Fe<sub>2</sub>As<sub>3</sub>Se in Pm, monoclinic
functional: r²SCAN
states at the Fermi level: 0.20 per eV per atom

Ag2TiIn in Fm-3m
functional: r²SCAN
calculated band gap: 0.00 eV

K2Hg3V2O8(OH)2 in C2/m
functional: r²SCAN
mean Bader charge (K): 0.88 e
mean Bader charge (Hg): 1.09 e
mean Bader charge (V): 2.24 e
mean Bader charge (O): -1.08 e
mean Bader charge (H): 0.64 e

MnFe<sub>2</sub>Ni<sub>9</sub> in P4/mmm, tetragonal
functional: r²SCAN
magnetisation: 1.45 T
spin polarisation at Fermi level: -38 %

TaVSi in P4/nmm, tetragonal
functional: r²SCAN
plasma frequency: 4.18 eV
rms Fermi velocity: 4.48 ×10⁵ m/s
resistivity times mean free path: 13.3 ×10⁻¹⁶ Ω m²
lowest plasma frequency: 4.05 eV
highest plasma frequency: 4.44 eV
resistivity times mean free path along best axis: 12.0 ×10⁻¹⁶ Ω m²

Tutton's salt Tl<sub>2</sub>Co(SO<sub>4</sub>)<sub>2</sub>·6H<sub>2</sub>O
functional: r2SCAN+U
energy of formation: -1.28 eV per atom

Hf<sub>2</sub>ZrNi<sub>2</sub>Rh<sub>2</sub>As<sub>4</sub> in Pm, monoclinic
functional: r²SCAN
states at the Fermi level: 0.64 per eV per atom

Mn2ZrGe4O12 in P4/nbm
functional: r2SCAN+U
bulk modulus: 142 GPa